Simulation summary

TiCoNiPt in Pmmm by DFT (r2SCAN) → unscreened free-electron (Drude) plasma energy 3.21 eV, lowest bare plasma energy over all polarisations 2.87 eV, position of the lowest plasmon resonance 12.10 eV, solar absorptance at zero transmittance 37 %, daylight transmittance of a 10 nm film 8 %, spectral width of the hyperbolic regime 0.00 eV
tetragonal CaPt2GaGe in P4/nmm by DFT (r2SCAN) → unscreened free-electron (Drude) plasma energy 4.17 eV, lowest bare plasma energy over all polarisations 2.93 eV, position of the lowest plasmon resonance 13.74 eV, plasmonic quality factor −ε_1/ε_2 at 633 nm 0.84, solar absorptance at zero transmittance 33 %, daylight transmittance of a 10 nm film 31 %
Sc6BSe5 in C2/m by DFT (r2SCAN) → unscreened free-electron (Drude) plasma energy 3.54 eV, lowest bare plasma energy over all polarisations 3.43 eV, position of the lowest plasmon resonance 18.23 eV, solar absorptance at zero transmittance 64 %, daylight transmittance of a 10 nm film 55 %, spectral width of the hyperbolic regime 0.00 eV
trigonal Y3Rh2Ir in P-3m1 by DFT (r2SCAN) → unscreened free-electron (Drude) plasma energy 3.91 eV, position of the lowest plasmon resonance 10.74 eV, plasmonic quality factor −ε_1/ε_2 at 633 nm 0.69, solar absorptance at zero transmittance 38 %, daylight transmittance of a 10 nm film 46 %, spectral width of the hyperbolic regime 0.00 eV